Calculated properties

crystal; symmetry; method; result
LiAt·H2O; Pmma, orthorhombic; r2SCAN+rVV10; "effective mass of electrons along the crystallographic c axis 0.24 m0; electron effective mass along a 0.26 m0; electron effective mass along [010] 0.34 m0"
Ba2Zn2AsPO; Cm, monoclinic; r2SCAN; "electron effective mass along [010] 0.16 m0; effective electron mass at 9° to the c direction 0.60 m0; conduction-band effective mass 9° off the bc-plane normal 0.94 m0"
Sr3CoRuO6; C2/c, monoclinic; r2SCAN+U; "electron effective mass along [010] 4.6 m0; m_e* (⊥ bc) 4.6 m0"
Ac3Ga2CrO9; P-3m1, trigonal; r2SCAN+U; "in-plane electron effective mass m*_ab 0.98 m0; effective mass of electrons along the crystallographic c axis 1.0 m0"
Ba2CeAlS5; Cmc21, orthorhombic; r2SCAN+rVV10; "electron effective mass along a 0.42 m0; effective mass of electrons along the crystallographic c axis 0.55 m0; electron effective mass along [010] 1.3 m0"
C20H26N4NiO8; P-1, triclinic; r2SCAN+rVV10; "electron effective mass at 5° from [110] 2.7 m0; electron effective mass at 10° from [1−10] 22 m0"
C17H16N2S; P-1, triclinic; r2SCAN+rVV10; "electron effective mass at 6° from [01−1] 1.6 m0; electron effective mass at 23° from [1−1−1] 27 m0"
AuSb2Xe2F12; P-1, triclinic; r2SCAN+rVV10; electron effective mass at 14° from [01−1] 16 m0
magnesium sulphate (MgSO4); Pnma, orthorhombic; r2SCAN; "electron effective mass along a 0.50 m0; electron effective mass along [010] 0.51 m0; effective mass of electrons along the crystallographic c axis 0.53 m0"
Tl3La2UTe6; C2/m, monoclinic; r2SCAN+rVV10; "electron effective mass along a 0.58 m0; electron effective mass along [010] 0.65 m0; conduction-band effective mass normal to the (001) plane 2.3 m0"
Rb7NbAs4; Pmn21, orthorhombic; r2SCAN+rVV10; "electron effective mass along a 3.4 m0; effective mass of electrons along the crystallographic c axis 3.4 m0; electron effective mass along [010] 9.7 m0"
SrCaCdBiAs; Cmc21, orthorhombic; r2SCAN+rVV10; "electron effective mass along a 0.15 m0; effective mass of electrons along the crystallographic c axis 0.33 m0; electron effective mass along [010] 0.39 m0"
RbLiCoO3; Cmcm, orthorhombic; r2SCAN+U; "effective mass of electrons along the crystallographic c axis 0.86 m0; electron effective mass along a 1.2 m0"
C4H3BrN2O; P21/c, monoclinic; r2SCAN+rVV10; "m_e* (12° from [100]) 1.9 m0; electron effective mass in a direction tilted 12 degrees from the perpendicular to the ab plane 11 m0; electron effective mass along [010] 15 m0"
Tl2RuOF5; I4mm, tetragonal; r2SCAN; effective mass of electrons along the crystallographic c axis 49 m0
Rb2ThI5Cl; I4mm, tetragonal; r2SCAN+rVV10; "in-plane electron effective mass m*_ab 1.2 m0; effective mass of electrons along the crystallographic c axis 8.5 m0"